Computed values

Crystal, System, Theory, Remark, Gain in potential energy (at 551.4 fs) [eV]
bare monoclinic HfO2(-111), "one impact of a neutral 25 eV Br atom, incident along the normal, aimed at a point 0.1 Å from the highest Hf atom, on a line that passes 1.69 Å from O at the top and 0.10 Å from Hf 0.9 Å below the top, slab at 0 K, depths below the host's highest atom, negative above it", r2SCAN molecular dynamics, "the total energy wasn't well conserved; one trajectory, not a mean", 7.43